Q: What does DD-RSH-CAM give for W incorporated on the Al sublattice (WAl) in rhombohedral lanthanum aluminate in R-3c?
A: The W–O nearest-neighbour bond length for charge 0 is 2.04 Å, the W displacement from the ideal lattice site, charge state 0 is 0.00 Å, the W–O nearest-neighbour bond length for charge -1 is 2.08 Å, the W displacement from the ideal lattice site, charge state -1 is 0.00 Å, the W–O nearest-neighbour bond length for charge -2 is 2.08 Å and the W displacement from the ideal lattice site, charge state -2 is 0.12 Å.

Q: What does DD-RSH-CAM give for W incorporated on the Sn sublattice (WSn) in zinc orthostannate in P4₁22?
A: The W–O nearest-neighbour bond length for charge +2 is 1.81 Å, the W displacement from the ideal lattice site, charge state +2 is 0.09 Å, the W–O nearest-neighbour bond length for charge +1 is 1.83 Å and the W displacement from the ideal lattice site, charge state +1 is 0.06 Å.

Task: estimate the DD-RSH-CAM result for interstitial W in HfSiO4 in I41/amd.
Answer: W–O nearest-neighbour bond length for charge +4 1.75 Å